DFT results

With r²SCAN, we obtain for Hf₄TiV in No. 38 a mean density of states in a window of roughly ±0.2 eV centred on EF of 1.124 states/eV per atom, a spin polarisation in the vicinity of the Fermi level of -13.74 % and a maximum atom-resolved spin moment of 2.238 Bohr magnetons. With PBEsol, we obtain for Ag₃PSe₄ in No. 215 (at the lattice parameters of Ag₃PS₄) a mean density of states in a window of roughly ±0.2 eV centred on EF of 0.147 states/eV per atom.